LaSbO4 (010) surface [Pbcn], 19.4 Å thick
functional: DFT-PBEsol
conduction band minimum below the vacuum level: 2.56 eV

BeNaAs (11-20) surface [P63/mmc], 3.8 Å thick
functional: DFT-PBE
conduction band minimum below the vacuum level: 2.28 eV

MoSSe [P-3m1], free-standing 2D crystal, 3 layers thick
functional: r2SCAN+rVV10
remark: doubtful
conduction band minimum below the vacuum level: 3.96 eV

HgP4 (010) surface [P21/c], 10.4 Å thick
functional: r2SCAN+rVV10
conduction band minimum below the vacuum level: 4.42 eV

SnSiO4 [Cmmm], (010) surface, 9.8 Å film
functional: DFT-PBE
conduction band minimum below the vacuum level: 5.73 eV

PtS2 [P-3m1], free-standing 2D crystal, number of layers: 1
functional: LDA+SOC
conduction band minimum below the vacuum level: 4.80 eV

WSeTe [P63mc], free-standing 2D crystal, number of layers: 1
functional: DFT (LDA)
remark: doubtful
conduction band minimum below the vacuum level: 3.59 eV

BiScSb2Te6, neutral Te vacancy (VTe) (site 3 of 6) in a sheet, simulation box of 20 atoms
functional: DFT-PBE
remark: doubtful
conduction band minimum below the vacuum level: 4.40 eV

In2AlP3 [P3m1], (11-20) surface, 8.2 Å film
functional: vdW-DF-cx
conduction band minimum below the vacuum level: 4.07 eV

Sn3Ti2S10 [C2/m], free-standing 2D crystal, 2 layers thick
functional: PBE+D3(BJ)
conduction band minimum below the vacuum level: 5.59 eV

ordered In0.5Al0.5Sb (11-20) surface [R3m], 6.8 Å thick
functional: DFT-PBE
conduction band minimum below the vacuum level: 4.58 eV

B1 MgO (110) surface, 6.0 Å thick
functional: DFT-PBEsol
conduction band minimum below the vacuum level: 2.95 eV
expt.: MgO (Fm-3m): electron affinity 0.85 eV

ZnSiN2 (11-20) surface [R-3m], 5.6 Å thick
functional: DFT-PBEsol
conduction band minimum below the vacuum level: 4.24 eV

elpasolite-type InAgCs2F6 (110) surface, 12.7 Å thick
functional: PBE+D3
conduction band minimum below the vacuum level: 3.53 eV

CdI2-type SnSe2, free-standing 2D crystal, number of layers: 1
functional: RPBE
conduction band minimum below the vacuum level: 5.05 eV
expt.: SnSe2 (P-3m1): electron affinity 5.18 eV (n-type)

SnS [Pnma], (010) surface, 6.0 Å film
functional: HSE03
conduction band minimum below the vacuum level: 4.17 eV
expt.: SnS (Pnma): electron affinity 3.65 eV (single crystal, 300 K, XPS and IPES)

layered hexagonal AlN (11-20) surface [P63/mmc], 8.3 Å thick
functional: hybrid DFT (HSE06)
conduction band minimum below the vacuum level: 2.41 eV
expt.: AlN (phase not stated): electron affinity 1.9 eV (clean surface, approximate)

P, Sb substituting for P in a sheet, 3.12% Sb
functional: WC
remark: doubtful
conduction band minimum below the vacuum level: 4.23 eV

ordered Ga0.75Al0.25N (11-20) surface [P3m1], 7.9 Å thick
functional: rev-vdW-DF2
conduction band minimum below the vacuum level: 4.11 eV

zinc-blende MgSe (110) surface [F-43m], 4.2 Å thick
functional: DFT-PBE
conduction band minimum below the vacuum level: 3.31 eV

ZnO, slab cut parallel to the (10-10) plane, ~11 Å thick, outermost Zn replaced by Cd
functional: WC
conduction band minimum below the vacuum level: 4.67 eV

ordered ZrS1.5Te0.25Se0.25, free-standing 2D crystal
functional: DFT-PBEsol
conduction band minimum below the vacuum level: 5.26 eV

RbAsF6 (11-20) surface [R-3], 3.9 Å thick
functional: DFT-PBE
conduction band minimum below the vacuum level: 3.81 eV

SnTiS4 (110) surface [Imma], 5.1 Å thick
functional: DFT-PBE
conduction band minimum below the vacuum level: 5.17 eV